First-principles data

* Hf₀.₅Zr₀.₅O₂/SiO₂ (IL)/Si(001), Si atom (bonded to 3 Si at 2.35 to 2.42 Å; 0.0 Å from the defect's centre; 0.4 Å into the Si from the Si/SiO2 interface at the channel's lower face) at a Si dangling bond (backed by three Si) (charge -1; 0.4 Å into the Si from the Si/SiO2 interface at the channel's lower face) in a stack: PBEsol ΔSCF on HSE06 geometries (remark: atoms' shifts narrowly missed their lab check; one small model of the interface; the frozen core made Si's shifts 12% too large in test molecules) ΔBE (Si 2p, same atom, with defect minus without) -1.17 eV, contribution of initial-state effects to the silicon 2p XPS shift compared with the same atom without the defect -0.91 eV, ΔE_B^final(Si 2p), screening term only, vs. the same atom without the defect -0.26 eV
* conversion of surface-bound Al(CH₃)₃F and RhF₅ into surface-bound Al(CH₃)₂F and Rh(CH₃)F₅ on Rh(111): r²SCAN+rVV10//rev-vdW-DF2 (remark: this method puts whole depositions too far uphill; a bond is so stretched that an adsorbate may be little more than its pieces; a pose with a barely broken bond is lower; the energy of spin polarization is rev-vdW-DF2's; the slab's lower magnetic state isn't used) reaction energy for separately adsorbed reactants and products -0.75 eV
* amorphous InGaZnO₄, O atom (bonded to 1 Ga and 2 Zn; 2.77 Å from the defect) at an O vacancy holding two H (charge +2; as one H on metal and a hydroxyl; the missing O was bonded to 3 In and 1 Zn; nearest metals In at 1.8 Å, Zn at 2.0 Å, In at 2.4 Å, In at 2.6 Å and Ga at 3.5 Å): r2SCAN (remark: such values missed their lab check; a learned potential made the glass; includes a lasting rearrangement of the glass) C_Q(¹⁷O) 5.26 MHz, EFG asymmetry parameter η 0.76
* reaction HF + GeHF(GeH₃)₂ → GeF₂(GeH₃)₂ + H₂ in aqueous solution, solutes in molecular (undissociated) form, 1 M in pure water, implicit solvation only: ωB97M-V/C-PCM//B3LYP-D4 (remark: checked against only a few measurements) reaction Gibbs energy Δ_rG at 25 °C -44.7 kJ/mol